Calculated properties

| formula | case | functional | d_min(Zr–OH) [Å] | longest Zr–OH bond length [Å] | Zr–OH2 bond length [Å] |
|---|---|---|---|---|---|
| [Zr(OH)₅(H₂O)]⁻ in aqueous solution | singlet with a distorted octahedral ligand arrangement | B3LYP-D4/C-PCM with no outer waters | 2.047 | 2.099 | 2.427 |